First-principles data

formula  space group  system  theory  remark  result
Co₂AuCuSn₄  #164  -  r2SCAN+rVV10  -  V/N 18.2 Å^3/atom
Ag2InAsS4  Ama2  -  r2SCAN meta-GGA  -  enthalpy of formation -0.29 eV per atom
GaB₄P₅  #160  -  r2SCAN meta-GGA  -  V/N 13.2 Å^3/atom
Cd₅Pb₂Se₇  #160  -  PET-MAD-S 1.6 (machine-learned potential)  without LO-TO splitting  highest Γ-point phonon frequency 191 cm⁻¹
Zr2Al3  Fdd2  -2% biaxial strain in the (001) plane  DFT (PBEsol)  -  reflectivity R(λ = 589 nm) 52.43 %; refractive index n (λ = 589 nm) 3.602; optical extinction coefficient at a wavelength of 589 nm 3.019; refractive index n (λ = 193 nm) 1.498; optical extinction coefficient at a wavelength of 193 nm 2.807
barium dititanate  #62  -  HSE06 hybrid DFT  -  calculated minimum vertical band gap 4.685 eV
Co₂NiCu₃  #156  -  MACE-MPA-0 (machine-learned potential)  -  enthalpy of formation 0.09 eV per atom
In4Al2P5As  P3m1  -1.6% biaxial strain in the (0001) plane  DFT (PBEsol)  -  electron band mass 0.09 mₑ